Simulation summary

Task: estimate the G0W0@ωB97X-D3(BJ)//ωB97X-D3(BJ) result for gaseous LaH2(OH) (name: dihydrido(hydroxo)lanthanum) (remark: not checked against measurements).
Answer: binding energy of the occupied level numbered 1 from the HOMO, degenerate sets counted once 8.6 eV, binding energy of the occupied level numbered 2 from the HOMO, degenerate sets counted once 9.0 eV, binding energy of the occupied level numbered 3 from the HOMO, degenerate sets counted once 11.4 eV, binding energy of the occupied level numbered 4 from the HOMO, degenerate sets counted once 15.3 eV, binding energy of the occupied level numbered 5 from the HOMO, degenerate sets counted once 25.4 eV and binding energy of the occupied level numbered 6 from the HOMO, degenerate sets counted once 25.9 eV

Task: estimate the G0W0@ωB97X-D3(BJ)//ωB97X-D3(BJ) result for gaseous Ni(CO)(N2) (name: carbonyl(dinitrogen)nickel) (remark: not checked against measurements).
Answer: binding energy of the occupied level numbered 1 from the HOMO, degenerate sets counted once 7.3 eV, binding energy of the occupied level numbered 2 from the HOMO, degenerate sets counted once 7.3 eV, binding energy of the occupied level numbered 3 from the HOMO, degenerate sets counted once 7.9 eV, binding energy of the occupied level numbered 4 from the HOMO, degenerate sets counted once 15.0 eV, binding energy of the occupied level numbered 5 from the HOMO, degenerate sets counted once 15.7 eV and binding energy of the occupied level numbered 6 from the HOMO, degenerate sets counted once 16.6 eV

Q: What does G0W0@ωB97X-D3(BJ)//ωB97X-D3(BJ) give for gaseous Zn(allyl) (name: (allyl)zinc) (remark: not checked against measurements)?
A: The binding energy of the occupied level numbered 1 from the HOMO, degenerate sets counted once is 7.1 eV, the binding energy of the occupied level numbered 2 from the HOMO, degenerate sets counted once is 8.6 eV, the binding energy of the occupied level numbered 3 from the HOMO, degenerate sets counted once is 9.3 eV, the binding energy of the occupied level numbered 4 from the HOMO, degenerate sets counted once is 11.4 eV, the binding energy of the occupied level numbered 5 from the HOMO, degenerate sets counted once is 12.3 eV and the binding energy of the occupied level numbered 6 from the HOMO, degenerate sets counted once is 12.5 eV.

Task: estimate the G0W0@ωB97X-D3(BJ)//ωB97X-D3(BJ) result for gaseous SnClBr3 (name: tribromochlorotin).
Answer: binding energy of the occupied level numbered 1 from the HOMO, degenerate sets counted once 11.3 eV

Q: What does G0W0@ωB97X-D3(BJ)//ωB97X-D3(BJ) give for gaseous Fe(chd)(CO)2 (name: dicarbonyl(1,3-cyclohexadiene)iron) (remark: not checked against measurements; a ground state's spin is unsure)?
A: The binding energy of the occupied level numbered 1 from the HOMO, degenerate sets counted once is 7.8 eV, the binding energy of the occupied level numbered 2 from the HOMO, degenerate sets counted once is 8.0 eV, the binding energy of the occupied level numbered 3 from the HOMO, degenerate sets counted once is 8.2 eV, the binding energy of the occupied level numbered 4 from the HOMO, degenerate sets counted once is 8.3 eV, the binding energy of the occupied level numbered 5 from the HOMO, degenerate sets counted once is 8.7 eV and the binding energy of the occupied level numbered 6 from the HOMO, degenerate sets counted once is 11.2 eV.

Q: What does G0W0@ωB97X-D3(BJ)//ωB97X-D3(BJ) give for gaseous Hf(SiH3)(OMe)3 (name: trimethoxo(silyl)hafnium) (remark: not checked against measurements)?
A: The binding energy of the occupied level numbered 1 from the HOMO, degenerate sets counted once is 8.7 eV, the binding energy of the occupied level numbered 2 from the HOMO, degenerate sets counted once is 10.5 eV, the binding energy of the occupied level numbered 3 from the HOMO, degenerate sets counted once is 10.9 eV, the binding energy of the occupied level numbered 4 from the HOMO, degenerate sets counted once is 11.5 eV, the binding energy of the occupied level numbered 5 from the HOMO, degenerate sets counted once is 15.4 eV and the binding energy of the occupied level numbered 6 from the HOMO, degenerate sets counted once is 15.6 eV.

Q: What does G0W0@ωB97X-D3(BJ)//ωB97X-D3(BJ) give for gaseous WFCl (name: chlorofluorotungsten) (remark: not checked against measurements; a ground state's spin is unsure)?
A: The binding energy of the occupied level numbered 1 from the HOMO, degenerate sets counted once is 7.7 eV, the binding energy of the occupied level numbered 2 from the HOMO, degenerate sets counted once is 9.3 eV, the binding energy of the occupied level numbered 3 from the HOMO, degenerate sets counted once is 9.5 eV, the binding energy of the occupied level numbered 4 from the HOMO, degenerate sets counted once is 13.1 eV, the binding energy of the occupied level numbered 5 from the HOMO, degenerate sets counted once is 13.9 eV and the binding energy of the occupied level numbered 6 from the HOMO, degenerate sets counted once is 16.0 eV.

Q: What does G0W0@ωB97X-D3(BJ)//ωB97X-D3(BJ) give for gaseous MoEtCl4 (name: tetrachloro(ethyl)molybdenum) (remark: not checked against measurements)?
A: The binding energy of the occupied level numbered 1 from the HOMO, degenerate sets counted once is 9.0 eV, the binding energy of the occupied level numbered 2 from the HOMO, degenerate sets counted once is 10.4 eV, the binding energy of the occupied level numbered 3 from the HOMO, degenerate sets counted once is 10.8 eV, the binding energy of the occupied level numbered 4 from the HOMO, degenerate sets counted once is 11.1 eV, the binding energy of the occupied level numbered 5 from the HOMO, degenerate sets counted once is 11.4 eV and the binding energy of the occupied level numbered 6 from the HOMO, degenerate sets counted once is 11.7 eV.